Task: estimate the transition-state theory on r²SCAN+rVV10 result for the reaction NMe2* → MeN=CH2* + H* (ligand's decomposition on a metal; following HNMe2 → NMe2* + H) on clean Ru(0001) (surface supercell of 1.01 nm²).
Answer: log k (base 10, s⁻¹), 100 °C 8.4, log k (base 10, s⁻¹), 200 °C 9.4, log k (base 10, s⁻¹), 300 °C 10.0 and log k (base 10, s⁻¹), 400 °C 10.5

Task: estimate the r²SCAN-D4//ωB97X-D3(BJ) result for the gas-phase dissociative electron attachment e⁻ + AlF3(PMe3) → AlF3⁻ + PMe3 (remark: not checked against measurements).
Answer: thermochemical threshold at 0 K 0.53 eV

Task: estimate the r²SCAN+rVV10 result for wurtzite AlN alloyed with Zn and Ti at 4.17% and 4.17% of the cation sites, respectively (fully relaxed Al44Zn2Ti2N48 supercell, one special quasi-random structure).
Answer: clamped static relative permittivity perpendicular to the c axis 8.21 and clamped static relative permittivity along the c axis 9.91

Q: What does DFT-r2SCAN give for an O atom (bonded to 4 In; 2.82 Å from the defect) at an O vacancy (charge +2; the missing O was bonded to 3 In and 1 Ga; nearest metals Ga at 2.1 Å, In at 2.5 Å, In at 2.5 Å, In at 2.7 Å and In at 3.3 Å) in a-In–Ga–Zn–O with cation ratio In:Ga:Zn = 3:1:1 (remark: not checked against measurements; a learned potential made the glass; without the cell's charged background, about 0.2 eV higher per unit of positive charge; with the core hole its sign may differ)?
A: The initial-state O 1s core-level binding energy shift relative to the O average in the defect-free film is 0.47 eV and the initial-state ΔBE(O 1s) vs. the same atom without the defect is 0.07 eV.

Task: estimate the DFT-HSE06 result for the As_i defect in rutile germanium dioxide (space group P42/mnm) (lowest-energy structure on the migration pathway) (remark: a rival form or path lies close; not checked against measurements).
Answer: minimum principal component of the elastic dipole tensor, charge state +3, Fermi level at the valence band maximum (positive for expansion) 29.2 eV, median eigenvalue of Pij for q = +3 and EF = Ev (positive = lattice expansion) 40.7 eV and maximum eigenvalue of the elastic dipole tensor Pij for q = +3 and EF = E_VBM (positive = expansive) 42.8 eV

Task: estimate the scalar-relativistic PBE0 result for a two-atom system of uncharged As and Re in free space (collision treated classically, repulsive wall only, lowest state found, as a function of relative translational energy) (remark: not checked against measurements).
Answer: σm at 100 eV 4.72 Å², σm at 300 eV 3.02 Å², σm at 1000 eV 1.71 Å² and σm at 3000 eV 0.959 Å²

Task: estimate the r²SCAN+rVV10 result for a short-circuited TiC(001)/KNbO3(001)/TiC(001) heterostructure with KNbO3 in the tetragonal P4mm phase (16 cation planes thick, ending in NbO2 below and KO above, rock-salt TiC strained to fit the film, abrupt single-domain model, polarized away from the top interface, at the interface that the polarization points toward) (remark: not checked against measurements; the electrode is strained by up to 8.1%).
Answer: area-normalised count of contacts from film niobium to electrode carbon 6.3 per nm², shortest distance from a film niobium atom to an electrode carbon atom 2.15 angstrom, ⟨d⟩ of Nb(film)–C(electrode) contacts 2.15 angstrom, area-normalised count of contacts from film oxygen to electrode titanium 12.7 per nm², shortest distance from a film oxygen atom to an electrode titanium atom 2.18 angstrom and ⟨d⟩ of O(film)–Ti(electrode) contacts 2.20 angstrom

Q: What does DFT-r2SCAN give for a self-trapped hole center in a-In2O3 (peroxide configuration, q = +2) (charge +2, as a peroxide ion, with O bonded to In at 2.22 Å, In at 2.33 Å, In at 2.63 Å, and O bonded to In at 2.17 Å, In at 2.19 Å, In at 2.38 Å) (remark: a learned potential made the glass; the holes would rather be in the valence band)?
A: The bond distance R_O–O is 1.533 angstrom, the highest harmonic vibrational frequency of the defect atoms (host fixed) is 790 cm⁻¹ and the mean Bader charge on those oxygen atoms is -0.72 e.